With HSE06, we obtain for an As vacancy near the interface of Al2O3 on As-terminated GaAs(001) (3.6 Å into the GaAs from interface 1, the upper As-terminated (001) face of GaAs against Al2O3, at a site bonded to 4 Ga) (remark: one site in one model; shallow levels aren't counted; includes a wider rearrangement of the stack; the defect moves or rebonds away from this site) a preferred charge state in the p-type limit (Fermi level at the GaAs VBM) of 1 e and a stable defect charge state at EF = EC of GaAs of -3 e.